When the point defect In_P[0] (site 1 of 4) in GaIn2P3 in Pmm2 (24-atom supercell, elemental reference states) is calculated with PET-OMat-S (machine-learned potential), the formation energy is 2.45 eV.